DFT-LDA gives Cd-site Zn in tetragonal Ba2CdH6 in I4/mmm (1 of 5 replaced) a calculated maximum bandgap in the neighbourhood of the Fermi energy of 1.335 eV and a calculated HOMO-LUMO energy gap ΔEHL of 1.335 eV.
DFT (PBEsol) gives monoclinic Ba3SrPd4Te4 in C2 a calculated bandgap of 0.25 eV.
AM05 predicts that a hexagonal Ti3Pd3Ge2Si(10-10) slab in P-62m (22.6 Å thick) has a calculated bandgap of 0.00 eV.
DFT (r2SCAN) gives Y-site La (site 2 of 2) in rhombohedral CaY2ZrO6 in R3 (1 of 8 replaced) an a-axis length of 5.729 Å, a cell length c of 15.00 Å, a doped-site bond distance d_avg, averaged over the 6 nearest neighbours of 2.427 Å and a lattice volume change on a per-atom basis of 1.078 %.
DFT (PBEsol) gives a tetragonal Y2HfRh2(100) slab in P4/mbm (6.9 Å thick) a calculated bandgap of 0.00 eV.
HISS gives a two-dimensional structure of monoclinic Hf3Ti2S10 in C2/m (layer count 2) a calculated direct gap Eg,dir of 1.740 eV.
AM05 predicts that Ga-site Si in orthorhombic CaMg5Ga2 in Immm (1 of 6 replaced) (remark: doubtful: it includes the strain energy of another functional's geometry) has a ΔE_sub of 0.07 eV.
hybrid DFT (HSE06) gives tetragonal Cd2Hg2ZnS5 in I-4m2 a ΔHf of -0.60 eV atom⁻¹.
hybrid DFT (HSE06) predicts that Sc3VO6 in R-3 (remark: doubtful) has a calculated maximum bandgap in the neighbourhood of the Fermi energy of 2.923 eV.
r2SCAN+SOC predicts that Sc-site Ti (site 1 of 2) in monoclinic Sc3SiS2 in C2/m (1 of 15 replaced) has an electronic density of states near the Fermi level (within about 0.4 eV) of 0.351 states/eV per atom.
DFT (r2SCAN) predicts that C-site N in tetragonal LaRu2Zn2C in P4/mmm (1 of 4 replaced) has a ΔE_sub of -0.58 eV.
HISS predicts that the (100) surface of CoPd3Ni4 in I4/mmm (7.4 Å film) (remark: doubtful: the cells may be in different spin or electronic states, so their differences needn't come from the stated change) has a workfunction of 4.78 eV.
rev-vdW-DF2 predicts that neutral Ti on the Mo site (site 1 of 2) in triclinic WTiMo2Te8 in P1 (supercell of 24 atoms) has an electronic density of states near the Fermi level (within about 0.4 eV) of 0.650 states/eV per atom.
OFR2 gives Sn substituting for Si in TaSi2 in P3112 (1 in 18) (remark: doubtful: it includes the strain energy of another functional's geometry) a ΔE_sub of 1.62 eV.
hybrid DFT (HSE06) predicts that a tetragonal TiRhPtZn(100) slab in I-4m2 (10.0 Å thick) (remark: doubtful: it includes the strain energy of another functional's geometry) has a surface energy γ of 2.41 J/m2.
DFT (r2SCAN) predicts that a neutral Fe-on-Mn antisite in Mn2Cr3FeO8 in R-3m (28-atom cell) has a mean outward relaxation of the nearest neighbours around the defect of -0.052 Å and a maximum displacement of a host atom from its unrelaxed position of 0.066 Å.
HSE06+D3 gives S-site Te (site 1 of 4) in monoclinic SbS2 in C2/m (Te doping level: 4.17%) an a-axis length of 15.22 Å, a b lattice parameter of 3.916 Å, a cell length c of 11.94 Å, a doped-site bond distance d_avg, averaged over the 3 nearest neighbours of 2.907 Å and a lattice volume change on a per-atom basis of 2.534 %.
DFT-LDA gives the neutral Pd vacancy in cubic V6CoPd in Pm-3 (32 atoms per supercell, pure elements as reference) (remark: doubtful: it includes the strain energy of another functional's geometry) a ΔEf of 4.02 eV.
BLYP predicts that a hexagonal MgO(11-20) slab in P6_3mc (8.1 Å thick) has a surface energy γ of 1.21 J/m2. In the lab, MgO (Fm-3m) shows a mean surface energy of 1 J/m² (298 K, in vacuum).
DFT (PBEsol) gives orthorhombic Sc2Ti2MoAl3 in F222 a calculated bandgap of 0.00 eV.
TASK gives rhombohedral Pt3Au2 in R-3m an electronic density of states near the Fermi level (within about 0.2 eV) of 0.898 states/eV per atom.
rev-vdW-DF2 gives a neutral Se-on-S antisite (site 2 of 4) in Zn4S2SeTe in P3m1 (48-atom cell) a calculated HOMO-LUMO energy gap ΔEHL of 0.163 eV.
DFT (PBEsol) gives tetragonal Ti2CoCu in P4mm an atomic volume of 13.3 Å3/atom.
LAK predicts that a neutral Yb vacancy in cubic Laves phase YbFe2 in Fd-3m (24-atom cell) (remark: doubtful) has an electronic density of states near the Fermi level (within about 0.4 eV) of 0.877 states/eV per atom.